- m-ZrO2 (space group P21/c) with substitutional Al at 6.25% and Y at 6.25% of cation sites plus charge-compensating vacancies at 3.12% of O sites, stress-free, one quasi-random Zr28Al2Y2O62 cell: HSE06 mean strain-clamped static permittivity, electronic plus ionic 18.8, minimum principal value of the static relative permittivity tensor at fixed strain 16.6, median principal value of the static relative permittivity tensor, constant strain 19.3, largest principal static dielectric constant at fixed strain 20.4
- vacancy-compensated In-doped Hf0.5Zr0.5O2 (monoclinic, P21/c) with 12.5% In on cation sites and 3.12% vacancies on O sites, stress-free, one quasi-random Hf14Zr14In4O62 cell: r2SCAN mean strain-clamped static permittivity, electronic plus ionic 18.0, minimum principal value of the static relative permittivity tensor at fixed strain 15.5, median principal value of the static relative permittivity tensor, constant strain 18.4, largest principal static dielectric constant at fixed strain 20.2
- P21/c monoclinic phase of HfO2 with Y dopants on 6.25% of cation sites and Ta co-dopants on 6.25%, clamped to the polar phase's (001) plane at 0% biaxial strain, in its own lowest orientation, one quasi-random Hf28Y2Ta2O64 cell: r2SCAN+rVV10 (remark: not checked against measurements) mean strain-clamped static permittivity, electronic plus ionic 17.9, out-of-plane static dielectric constant (constant strain, long axis parallel to the film normal, twofold axis perpendicular to it) 14.9, average high-frequency dielectric constant ε∞ 4.64, minimum principal value of the static relative permittivity tensor at fixed strain 14.5, median principal value of the static relative permittivity tensor, constant strain 19.2, largest principal static dielectric constant at fixed strain 19.9
- polar orthorhombic (Pca21) ZrO2 with Ba on 3.12% of the cation sites and compensating vacancies on 1.56% of the O sites, (111) film at -3% biaxial strain, one quasi-random Zr31BaO63 cell: PBEsol (remark: not checked against measurements) mean strain-clamped static permittivity, electronic plus ionic 25.7, low-frequency dielectric constant along the growth direction at constant strain 27.5, average high-frequency dielectric constant ε∞ 5.51, low-frequency dielectric constant along [100], the long axis, at constant strain 21.5, static relative permittivity εr along the b axis at constant strain 25.5, κ along the polar axis c (static, fixed strain) 30.0
- tetragonal (P42/nmc) Hf0.5Zr0.5O2 with S on 3.12% of the anion sites, stress-free, one quasi-random Hf16Zr16O62S2 cell: LDA (remark: the same calculation in r2SCAN+rVV10 missed its lab check; the tetragonal cell is distorted, and is tetragonal only on average; the cell is held, and may deform if free; functionals disagree widely) mean strain-clamped static permittivity, electronic plus ionic 46.2, minimum principal value of the static relative permittivity tensor at fixed strain 20.2, median principal value of the static relative permittivity tensor, constant strain 48.6, largest principal static dielectric constant at fixed strain 69.8
- perovskite SrTiO3 with 4 Ca for Sr in 8 formula units, one quasi-random cell, (001) film clamped to the lattice of LaNiO3, space group Pm, pseudocubic axes a ≤ b, single domain at 0 K and fixed strain: PBEsol (remark: the same calculation in r2SCAN+rVV10 missed its lab check; the perovskite cell's tilts and polarity may come from its cation order; for one orientation of the dopants; the cell is polar, so this may be a frozen ferroelectric's response; omits the quantum motion that keeps real SrTiO3 non-polar) average static dielectric constant 91.3, static dielectric constant εs normal to the film plane 44.2, static dielectric constant ε0 in the a direction 101, static dielectric constant along b 129, εc(0) 44.2
- perovskite BaTiO3:Ca (5 Ca_Ba per 8 f.u.), one quasi-random cell, stress-free, space group Pmm2, pseudocubic axes a ≤ b ≤ c, single domain at 0 K and fixed strain: r2SCAN+rVV10 with PBEsol's Born charges and ε∞ (remark: this method missed its lab check; the perovskite cell's tilts and polarity may come from its cation order; the cell is polar, so this may be a frozen ferroelectric's response) average static dielectric constant 106, static dielectric constant ε0 in the a direction 157, static dielectric constant along b 131, εc(0) 29.2
- tetragonal (P42/nmc) Hf0.5Zr0.5O2 with Cd on 6.25% of the cation sites and compensating vacancies on 3.12% of the O sites, stress-free, one quasi-random Hf15Zr15Cd2O62 cell: PBEsol (remark: the same calculation in r2SCAN+rVV10 missed its lab check; the tetragonal cell is distorted, and is tetragonal only on average) mean strain-clamped static permittivity, electronic plus ionic 32.3, minimum principal value of the static relative permittivity tensor at fixed strain 25.9, median principal value of the static relative permittivity tensor, constant strain 32.0, largest principal static dielectric constant at fixed strain 38.9
- rutile TiO2/SiO2 (110) superlattice, 3 and 1 cation planes in turn, stress-free, space group Pmmm, the ideal rutile cell's axes a ≤ b, single domain at 0 K and fixed strain: LDA (remark: the same calculation in r2SCAN+rVV10 missed its lab check; functionals give different space groups; undoped rutile TiO2 comes out much too soft) average static dielectric constant 158, out-of-plane static dielectric constant 42.0, static dielectric constant ε0 in the a direction 95.1, static dielectric constant along b 95.1, εc(0) 283
- polar orthorhombic (Pca21) HfO2 with In on 6.25% of the cation sites and compensating vacancies on 1.56% of the O sites, (001) film at -2% biaxial strain, one quasi-random Hf30In2O63 cell: PBEsol (remark: not checked against measurements) mean strain-clamped static permittivity, electronic plus ionic 20.6, low-frequency dielectric constant along the growth direction at constant strain 21.8, average high-frequency dielectric constant ε∞ 5.11, low-frequency dielectric constant along [100], the long axis, at constant strain 18.2, static relative permittivity εr along the b axis at constant strain 21.6, κ along the polar axis c (static, fixed strain) 21.8
- monoclinic (P21/c) HfO2 with Ca on 6.25% of the cation sites and compensating vacancies on 3.12% of the O sites, clamped to the polar phase's (001) plane at +2% biaxial strain, in its own lowest orientation, one quasi-random Hf30Ca2O62 cell: r2SCAN+rVV10 (remark: not checked against measurements) mean strain-clamped static permittivity, electronic plus ionic 16.9, εzz(0) at fixed strain, z along the film normal, long and twofold axes perpendicular to z 18.8, average high-frequency dielectric constant ε∞ 4.44, minimum principal value of the static relative permittivity tensor at fixed strain 14.7, median principal value of the static relative permittivity tensor, constant strain 17.2, largest principal static dielectric constant at fixed strain 18.9
- P21/c-phase ZrO2 doped with germanium (3.12% of cations) and containing uncompensated oxygen vacancies (3.12% of oxygen sites), stress-free, one quasi-random Zr31GeO62 cell: r2SCAN (remark: not checked against measurements) mean strain-clamped static permittivity, electronic plus ionic 19.9, average high-frequency dielectric constant ε∞ 5.07, minimum principal value of the static relative permittivity tensor at fixed strain 16.8, median principal value of the static relative permittivity tensor, constant strain 20.6, largest principal static dielectric constant at fixed strain 22.5
- tetragonal (P42/nmc) ZrO2 with Sr on 3.12% of the cation sites and compensating vacancies on 1.56% of the O sites, clamped to the polar phase's (111) plane at +1% biaxial strain, in its own lowest orientation, one quasi-random Zr31SrO63 cell: r2SCAN (remark: the same calculation in r2SCAN+rVV10 missed its lab check; the tetragonal cell is distorted, and is tetragonal only on average) mean strain-clamped static permittivity, electronic plus ionic 38.9, static ε^S33 in the film frame, fourfold axis at ~55° to the film normal 35.0, minimum principal value of the static relative permittivity tensor at fixed strain 21.4, median principal value of the static relative permittivity tensor, constant strain 44.7, largest principal static dielectric constant at fixed strain 50.6
- tetragonal HfO2:Ce (P42/nmc, Ce at 6.25% of cations), clamped to the polar phase's (001) plane at -2% biaxial strain, in its own lowest orientation, one quasi-random Hf30Ce2O64 cell: r2SCAN (remark: the same calculation in r2SCAN+rVV10 missed its lab check; functionals disagree widely) mean strain-clamped static permittivity, electronic plus ionic 108.6, out-of-plane static permittivity at constant strain, with the four-fold axis perpendicular to the film 18.1, minimum principal value of the static relative permittivity tensor at fixed strain 18.1, median principal value of the static relative permittivity tensor, constant strain 109.7, largest principal static dielectric constant at fixed strain 198.0
- o-HfO2 (Pca2₁, polar), (101) film at +1% biaxial strain: r2SCAN+rVV10 (remark: not checked against measurements) mean strain-clamped static permittivity, electronic plus ionic 21.8, low-frequency dielectric constant along the growth direction at constant strain 20.1, average high-frequency dielectric constant ε∞ 4.73, low-frequency dielectric constant along [100], the long axis, at constant strain 19.1, static relative permittivity εr along the b axis at constant strain 24.3, κ along the polar axis c (static, fixed strain) 21.9
- Ce-alloyed polar Pca2₁ HfO2 with Ce on 25% of cation sites, stress-free, one quasi-random Hf24Ce8O64 cell: HSE06 mean strain-clamped static permittivity, electronic plus ionic 26.8, low-frequency dielectric constant along [100], the long axis, at constant strain 22.2, static relative permittivity εr along the b axis at constant strain 27.1, κ along the polar axis c (static, fixed strain) 31.0
- vacancy-compensated Nd-doped ZrO2 (monoclinic, P21/c) with 6.25% Nd on cation sites and 1.56% vacancies on O sites, stress-free, one quasi-random Zr30Nd2O63 cell: LDA mean strain-clamped static permittivity, electronic plus ionic 19.7, minimum principal value of the static relative permittivity tensor at fixed strain 16.3, median principal value of the static relative permittivity tensor, constant strain 20.6, largest principal static dielectric constant at fixed strain 22.3
- m-ZrO2 (P21/c) with Ge on 6.25% of cation sites, arranged so the dopants fill neighbouring cation planes in turn, the planes normal to the polar phase's b axis, stress-free, Zr30Ge2O64 cell: HSE06 mean strain-clamped static permittivity, electronic plus ionic 18.8, minimum principal value of the static relative permittivity tensor at fixed strain 16.0, median principal value of the static relative permittivity tensor, constant strain 19.2, largest principal static dielectric constant at fixed strain 21.0
- polar orthorhombic (Pca21) ZrO2 with Ge on 6.25% of the cation sites and uncompensated vacancies on 1.56% of the O sites, stress-free, one quasi-random Zr30Ge2O63 cell: r2SCAN+rVV10 (remark: not checked against measurements) mean strain-clamped static permittivity, electronic plus ionic 26.4, average high-frequency dielectric constant ε∞ 5.07, low-frequency dielectric constant along [100], the long axis, at constant strain 23.1, static relative permittivity εr along the b axis at constant strain 27.1, κ along the polar axis c (static, fixed strain) 28.9
- Ge-doped polar orthorhombic (Pca2_1) Hf0.5Zr0.5O2 with Ge on 3.12% of the cation sites and uncompensated vacancies on 3.12% of the O sites, stress-free, one quasi-random Zr16Hf15GeO62 cell: r2SCAN (remark: not checked against measurements) mean strain-clamped static permittivity, electronic plus ionic 24.1, average high-frequency dielectric constant ε∞ 5.11, low-frequency dielectric constant along [100], the long axis, at constant strain 20.4, static relative permittivity εr along the b axis at constant strain 26.4, κ along the polar axis c (static, fixed strain) 25.6
- vacancy-compensated Sm-doped Hf0.5Zr0.5O2 (monoclinic, P21/c) with 6.25% Sm on cation sites and 1.56% vacancies on O sites, stress-free, one quasi-random Hf15Zr15Sm2O63 cell: r2SCAN mean strain-clamped static permittivity, electronic plus ionic 18.8, minimum principal value of the static relative permittivity tensor at fixed strain 16.0, median principal value of the static relative permittivity tensor, constant strain 19.4, largest principal static dielectric constant at fixed strain 21.1
- aluminum-doped tetragonal Hf0.5Zr0.5O2 (space group P42/nmc) with Al on 6.25% of its cation sites and compensating vacancies on 1.56% of its O sites, clamped to the polar phase's (001) plane at -3% biaxial strain, in its own lowest orientation, one quasi-random Hf15Zr15Al2O63 cell: PBEsol (remark: the same calculation in r2SCAN+rVV10 missed its lab check; the tetragonal cell is distorted, and is tetragonal only on average) mean strain-clamped static permittivity, electronic plus ionic 29.5, out-of-plane static permittivity at constant strain, with the four-fold axis perpendicular to the film 19.3, minimum principal value of the static relative permittivity tensor at fixed strain 19.3, median principal value of the static relative permittivity tensor, constant strain 33.0, largest principal static dielectric constant at fixed strain 36.2
- anatase TiO2 co-doped with 2 Al and 1 Mo on Ti sites per 8 formula units, lowest arrangement found, stress-free, space group Cm, the ideal anatase cell's axes a ≤ b, single domain at 0 K and fixed strain: LDA (remark: the same calculation in r2SCAN+rVV10 missed its lab check) average static dielectric constant 29.9, static dielectric constant ε0 in the a direction 32.1, static dielectric constant along b 34.6, εc(0) 22.9
- polar orthorhombic (Pca21) ZrO2 with Nd on 12.5% of the cation sites and compensating vacancies on 3.12% of the O sites, stress-free, one quasi-random Zr28Nd4O62 cell: r2SCAN (remark: the polar phase is strongly distorted) mean strain-clamped static permittivity, electronic plus ionic 31.0, low-frequency dielectric constant along [100], the long axis, at constant strain 23.5, static relative permittivity εr along the b axis at constant strain 31.9, κ along the polar axis c (static, fixed strain) 37.5
- erbium-doped tetragonal HfO2 (space group P42/nmc) with Er on 12.5% of its cation sites and compensating vacancies on 3.12% of its O sites, stress-free, one quasi-random Hf28Er4O62 cell: r2SCAN (remark: the same calculation in r2SCAN+rVV10 missed its lab check; the tetragonal cell is distorted, and is tetragonal only on average) mean strain-clamped static permittivity, electronic plus ionic 29.4, minimum principal value of the static relative permittivity tensor at fixed strain 26.7, median principal value of the static relative permittivity tensor, constant strain 29.6, largest principal static dielectric constant at fixed strain 31.8
- polar orthorhombic (Pca21) Hf0.5Zr0.5O2 with La on 18.8% of the cation sites and compensating vacancies on 4.69% of the O sites, stress-free, one quasi-random Hf13Zr13La6O61 cell: PBEsol mean strain-clamped static permittivity, electronic plus ionic 26.3, low-frequency dielectric constant along [100], the long axis, at constant strain 25.9, static relative permittivity εr along the b axis at constant strain 26.5, κ along the polar axis c (static, fixed strain) 26.6
- polar orthorhombic (Pca21) HfO2 with Yb on 6.25% of the cation sites and compensating vacancies on 1.56% of the O sites, stress-free, one quasi-random Hf30Yb2O63 cell: LDA mean strain-clamped static permittivity, electronic plus ionic 21.0, low-frequency dielectric constant along [100], the long axis, at constant strain 18.7, static relative permittivity εr along the b axis at constant strain 22.7, κ along the polar axis c (static, fixed strain) 21.4
- tetragonal (P42/nmc) HfO2 with uncompensated vacancies on 3.12% of the O sites, stress-free, Hf32O62 cell: HSE06 (remark: the same calculation in r2SCAN+rVV10 missed its lab check; functionals disagree widely) mean strain-clamped static permittivity, electronic plus ionic 74.1, minimum principal value of the static relative permittivity tensor at fixed strain 17.6, median principal value of the static relative permittivity tensor, constant strain 98.2, largest principal static dielectric constant at fixed strain 106.6
- tetragonal HfO2:Sn (P42/nmc, Sn at 25% of cations), stress-free, one quasi-random Hf24Sn8O64 cell: r2SCAN+rVV10 (remark: this method missed its lab check; the tetragonal cell is distorted, and is tetragonal only on average) mean strain-clamped static permittivity, electronic plus ionic 40.6, minimum principal value of the static relative permittivity tensor at fixed strain 15.8, median principal value of the static relative permittivity tensor, constant strain 45.0, largest principal static dielectric constant at fixed strain 61.1
- anatase TiO2 with 4 Mg for Ti and 8 Ta for Ti in 12 formula units, lowest arrangement found, stress-free, space group P-1, the ideal anatase cell's axes a ≤ b, single domain at 0 K and fixed strain: LDA (remark: the same calculation in r2SCAN+rVV10 missed its lab check) average static dielectric constant 18.1, static dielectric constant ε0 in the a direction 19.2, static dielectric constant along b 22.5, εc(0) 12.5
- HfO2 with the monoclinic P21/c structure and 12.5% cationic substitution by Te, stress-free, one quasi-random Hf28Te4O64 cell: HSE06 mean strain-clamped static permittivity, electronic plus ionic 21.0, minimum principal value of the static relative permittivity tensor at fixed strain 17.3, median principal value of the static relative permittivity tensor, constant strain 21.2, largest principal static dielectric constant at fixed strain 24.7
- Be-alloyed rock-salt MgO containing 3 Be in place of Mg per 16 formula units, one quasi-random cell, stress-free, space group P1, pseudocubic axes a ≤ b ≤ c, single domain at 0 K and fixed strain: LDA (remark: the same calculation in r2SCAN+rVV10 missed its lab check; r2SCAN+rVV10 misses the rise in permittivity seen in real (Be,Mg)O films) average static dielectric constant 9.84, static dielectric constant ε0 in the a direction 9.88, static dielectric constant along b 10.4, εc(0) 9.25